Computed values

crystal & space group & functional & result \\
\hline
rhodium tin germanide (Rh2SnGe) & Pmmn & r²SCAN & absolute value of eQV_zz/h at the germanium nucleus 26.5 MHz; highest nuclear quadrupole resonance frequency of germanium 4.31 MHz \\
intermetallic VMnIrZn & F-43m & r²SCAN & CIE 1976 lightness 76; a* (CIELAB colour) -3; color parameter b* 0.00; C*ab 3 \\
thallium neptunium fluoride (Tl3NpF7) & Cm & r²SCAN shifted to the HSE06 gap & long-wavelength refractive index 1.69; optical permittivity ε_opt 2.87; index of refraction at 589 nm 1.72; optical birefringence (λ → ∞) 0.042; refractive-index anisotropy at 589 nm 0.046; Abbe coefficient 43 \\
LiAg2CuBr4 & Pmn21 & r²SCAN & r2SCAN band gap without spin-orbit coupling 1.49 eV \\
Zn2CrTa2O8 & P-1 & r²SCAN+U & mean atoms-in-molecules (AIM) basin volume for Zn 9.4 Å^3; mean atoms-in-molecules (AIM) basin volume for Cr 10.1 Å^3; mean atoms-in-molecules (AIM) basin volume for Ta 9.3 Å^3; mean atoms-in-molecules (AIM) basin volume for O 12.7 Å^3 \\
C8H6Br2CuN2 & C2/m & r²SCAN+rVV10 & electron effective mass along [010] 11 mₑ \\
strontium tin sulfide (Sr2SnS3) & Immm & r²SCAN+rVV10 & convex hull distance ΔE_hull 53 meV/atom; cohesive energy Ec 4.55 eV per atom; volumetric mass density 4.09 g/cc; E_form (SOC) -1.780 eV per atom \\
lithium magnesium aluminum sulfide (LiMg2AlS4) & Pmn2_1 & r²SCAN & energy separation between the two highest valence bands 0.00 eV \\
intermetallic ZrCoIrGa & F-43m & r²SCAN with spin–orbit coupling & magneto-crystalline anisotropy energy density K_MCA -2.62 MJ/m³; MCA energy -0.99 meV per magnetic atom \\
Sr2Ir & Fm-3m & r²SCAN & shear modulus of elasticity 17.1 GPa; elastic modulus 45.0 GPa; ν 0.32; volumetric mass density 6.51 g/cc; bulk modulus −V(∂P/∂V) 41.2 GPa; universal anisotropy factor AU 2.9 \\
bismuth manganese scandium oxide (BiMn2ScO6) & R3 & HSE & calculated smallest direct gap 1.78 eV \\
KGaBr4 & R3c & r²SCAN+rVV10 & pressure derivative of the band gap -66.6 meV/GPa; calculated hydrostatic deformation potential of the gap (dE_g/dlnV) 0.74 eV; calculated V(∂Eg^dir/∂V) 0.74 eV; bulk modulus −V(∂P/∂V) 11.1 GPa \\
intermetallic Ta2NbMn3 & P4/mmm & r²SCAN & electronic density of states N(EF) with SO coupling 0.24 per eV per atom; cohesive energy per atom with spin-orbit coupling (SOC) 5.27 eV per atom \\
SrAg2GeSe2S2 & C2 & HSE & calculated smallest direct gap 1.28 eV; bandgap calculated with spin–orbit coupling (SOC) 1.11 eV \\
Ca5SnSe6 & C2/m & r²SCAN+rVV10 & C11 97.1 GPa; C12 27.9 GPa; C13 37.0 GPa; C22 97.3 GPa; C23 36.9 GPa; C33 87.7 GPa \\
C18H20CuN6O14 & P-1 & r²SCAN+rVV10 & calculated smallest direct gap 1.79 eV \\
RbGeCl3 & P21/m & r²SCAN+rVV10 shifted to the HSE06 gap & long-wavelength refractive index 1.80; optical permittivity ε_opt 3.25; index of refraction at 589 nm 1.85; optical birefringence (λ → ∞) 0.080; refractive-index anisotropy at 589 nm 0.095; Abbe coefficient 25 \\
C3Sb3Ti2Zr4 & C2/c & r²SCAN & N(EF) 0.53 per eV per atom \\
barium plutonium oxide (Ba2Pu2O7) & Imma & r²SCAN shifted to the HSE06 gap & calculated excess of the optical onset over the energy gap 0.10 eV; absorption threshold for vertical transitions at α = 10 μm⁻¹ 3.68 eV; direct contribution to the absorption coefficient at 589 nm 0.00 per μm; limiting efficiency of a 0.5-micrometre-thick solar cell based on the direct absorption spectrum 5.5 % \\
silver platinum oxide (Ag2Pt3O8) & C2/m & r²SCAN & C46 -6.0 GPa \\
Li2ThSnS4 & P2/m & r²SCAN shifted to the HSE06 gap & calculated excess of the optical onset over the energy gap 1.05 eV; absorption threshold for vertical transitions at α = 10 μm⁻¹ 2.86 eV; direct contribution to the absorption coefficient at 589 nm 0.22 per μm; limiting efficiency of a 0.5-micrometre-thick solar cell based on the direct absorption spectrum 8.7 % \\
manganese gallium oxide (Mn3Ga2O8) & C2/m & r²SCAN+U & net spin moment 0.00 μ_B/atom \\
Sc2Co3Zn & R-3m & r²SCAN & ε2 at 0.5 eV excluding the intraband (Drude) term 49; ε2 at 0.75 eV excluding the intraband (Drude) term 35; ε2 at 1 eV excluding the intraband (Drude) term 36; ε2 at 1.25 eV excluding the intraband (Drude) term 32; ε2 at 1.5 eV excluding the intraband (Drude) term 26; ε2 at 2 eV excluding the intraband (Drude) term 19 \\
intermetallic AgAl7 & Fmmm & r²SCAN & bandwidth of hyperbolic dispersion 0.00 eV; avg. Im ε_inter for λ from 800 to 2500 nm 76 \\